formula & symmetry & case & theory & result \\
\hline
hexagonal Mg1 Ni1 P1 & P6$_{3}$/mmc & tellurium substituting for phosphorus, 1 out of 8 & HISS & density of states within about 0.4 eV of the Fermi energy 0.292 states/eV per atom \\
rhombohedral C1 Hf1 S1 Zr1 & R3m & neutral interstitial sulfur, cell size N$_{atoms}$ = 28 & hybrid DFT (HSE06) & density of states within about 0.4 eV of the Fermi energy 0.164 states/eV per atom \\
rhombohedral Ba2 Cr2 O8 Sr1 & R3m & fluorine substituting for oxygen (site 1 of 4), 1 out of 16 & r²SCAN+rVV10 & density of states within about 0.4 eV of the Fermi energy 0.314 states/eV per atom; spin polarization near E$_{F}$ 100 %; cell spin magnetic moment 5 Bohr magnetons; max. atomic spin moment m$_{s}$ 1.514 Bohr magnetons \\
S2 V3 & - & titanium substituting for vanadium (13-fold site) in a sheet, Ti doping level: 6.67% & WC & density of states within about 0.4 eV of the Fermi energy 0.737 states/eV per atom \\